Simulation summary

GGA-PBEsol predicts that MnCrNi2As2 (space group Pm) (2 + 2 superlattice) has an average bond length from Mn to its 9 closest atoms of 2.548 Å and an average bond length from Cr to its 9 closest atoms of 2.564 Å.